Relaxed structures from a DFT study of the aqueous cleavage of the In-O bond of [In(OH)3-OSi(OH)3]⁻ (a cluster model of a silicate of In) by H3PO4; 3 further explicit waters

They can include metastable forms and fragments. Learned potentials proposed many of the starting structures.

An intermediate (15 H, 1 In, 14 O, 1 P and 1 Si atoms, charge -1, singlet), relaxed in B3LYP-D4 in a continuum of water:
32
pbc="F F F"
O 2.421 1.498 0.863
Si 2.173 0.416 -0.347
O 3.628 -0.279 -0.689
O 1.746 1.284 -1.686
O 1.054 -0.683 0.008
In -1.064 -0.538 0.165
O 1.465 -3.023 1.19
O -1.152 -2.547 1.227
O -0.782 0.225 2.285
O -1.415 1.508 -0.353
P -0.834 2.84 0.193
O 0.167 3.382 -0.958
O 0.016 2.544 1.442
O -1.876 3.905 0.375
O -1.434 -1.349 -1.73
O 0.116 0.028 -3.371
O -3.307 -0.594 0.703
H 1.583 1.945 1.166
H 0.568 -0.609 -3.943
H 1.174 0.806 -2.355
H -0.494 -0.522 -2.786
H -1.644 -3.209 0.713
H -0.07 -0.251 2.743
H -0.433 1.163 2.116
H 0.791 2.679 -1.279
H 1.471 -2.125 0.751
H -0.215 -2.892 1.301
H -3.473 -0.828 1.631
H 4.004 -0.89 -0.039
H -2.37 -1.264 -1.962
H 1.903 -2.896 2.045
H -3.718 0.279 0.581

An intermediate (15 H, 1 In, 14 O, 1 P and 1 Si atoms, charge -1, singlet), relaxed in B3LYP-D4 in a continuum of water:
32
pbc="F F F"
O 0.36 -1.18 4.024
Si -0.49 -0.65 2.725
O -1.632 -1.767 2.43
O -1.061 0.83 3.111
O 0.424 -0.557 1.356
In -0.283 -0.965 -0.778
O -2.233 0.186 -0.343
O -1.189 -1.068 -2.895
O 1.557 -1.775 -1.384
O 0.349 1.008 -1.256
P 1.284 1.993 -0.512
O 1.879 1.325 0.735
O 2.491 2.304 -1.526
O 0.592 3.308 -0.226
O 3.344 -0.089 -2.374
O -1.427 -2.575 -0.044
O -1.655 2.457 1.001
H 0.918 -0.544 4.496
H -1.615 -2.167 1.497
H -1.292 1.452 2.375
H 3.314 -0.156 -3.34
H -0.626 -1.556 -3.52
H 1.458 -2.644 -1.8
H 2.873 1.448 -1.884
H 1.093 0.259 1.195
H -2.876 -0.303 0.194
H -2.05 -1.52 -2.918
H -0.858 2.878 0.567
H -0.91 -3.394 -0.096
H -2.086 1.055 0.119
H -2.315 3.157 1.114
H 2.662 -0.752 -2.043

The products' complex (15 H, 1 In, 14 O, 1 P and 1 Si atoms, charge -1, singlet), relaxed in B3LYP-D4 in a continuum of water:
32
pbc="F F F"
O -3.222 -0.6 0.688
Si -2.866 0.985 0.692
O -2.286 1.564 -0.719
O -4.244 1.844 0.931
O -1.757 1.223 1.891
In 0.638 -1.451 0.003
O 1.345 -2.54 -1.649
O -1.272 -2.262 0.283
O 0.252 -0.538 2.061
O 0.086 0.487 -1.058
P 1.491 1.143 -0.889
O 1.485 2.51 -0.263
O 2.141 1.317 -2.338
O 2.282 0.052 -0.118
O -0.143 3.295 1.688
O 2.255 -1.005 -3.565
O 1.902 -2.826 1.336
H -2.463 -1.26 0.531
H -1.366 1.232 -0.931
H -4.807 1.605 1.681
H 1.907 -1.632 -2.85
H -1.495 -2.825 -0.474
H 1.016 -0.011 2.348
H -0.515 0.101 2.04
H 0.461 3.012 0.943
H -1.202 2.059 1.839
H 2.216 0.443 -2.838
H -0.581 4.099 1.371
H 2.702 -3.156 0.891
H 3.167 -1.287 -3.733
H 0.663 -3.155 -1.957
H 2.21 -2.422 2.165

The products' complex (15 H, 1 In, 14 O, 1 P and 1 Si atoms, charge -1, singlet), relaxed in B3LYP-D4 in a continuum of water:
32
pbc="F F F"
O 4.72 0.727 -0.221
Si 3.099 0.836 -0.422
O 2.776 -0.257 -1.583
O 2.716 2.373 -0.825
O 2.333 0.438 0.986
In -0.761 -1.427 0.012
O -1.433 -3.388 -0.043
O 1.124 -1.999 1.178
O -1.763 -1.185 2.025
O -0.208 0.645 0.376
P -0.659 1.846 -0.519
O -0.334 1.395 -2.03
O 0.176 3.071 -0.226
O -2.17 2.018 -0.397
O -3.059 1.132 2.01
O 0.287 -1.114 -1.825
O -2.743 -0.597 -0.886
H 5.16 1.404 0.314
H 1.843 -0.618 -1.684
H 1.797 2.702 -0.608
H -2.739 1.542 1.162
H 1.582 -2.76 0.785
H -2.27 -0.317 2.066
H -2.409 -1.886 2.206
H -0.113 0.409 -2.104
H -1.145 -3.801 -0.871
H 1.768 -1.249 1.157
H -3.516 -0.926 -0.4
H 0.083 -1.765 -2.512
H -2.757 1.728 2.713
H -2.739 0.392 -0.758
H 1.353 0.631 0.923

The reactants' complex (15 H, 1 In, 14 O, 1 P and 1 Si atoms, charge -1, singlet), relaxed in B3LYP-D4 in a continuum of water:
32
pbc="F F F"
O 2.606 1.66 0.285
Si 1.128 2.11 -0.263
O 0.903 3.607 0.396
O 1.101 2.267 -1.895
O -0.002 1.042 0.214
In -0.631 -0.731 -0.898
O -2.46 1.94 0.858
O -1.363 -2.562 -2.153
O -1.131 -1.917 0.754
O 2.506 -0.784 1.406
P 1.622 -0.922 2.646
O 0.609 0.32 2.665
O 0.699 -2.204 2.476
O 2.324 -0.991 3.963
O -2.795 0.015 -0.962
O -0.245 0.187 -2.746
O 1.433 -1.664 -0.795
H 2.645 0.764 0.718
H 0.164 4.132 0.055
H 0.629 1.499 -2.35
H -2.862 0.76 -0.299
H -0.871 -2.697 -2.98
H -1.91 -1.553 1.199
H -0.052 -2.094 1.762
H 0.308 0.588 1.74
H -1.503 1.699 0.744
H -1.288 -3.401 -1.667
H 1.903 -1.353 0.048
H 0.245 -0.411 -3.33
H -2.684 1.679 1.764
H 1.997 -1.387 -1.536
H -3.026 0.4 -1.822
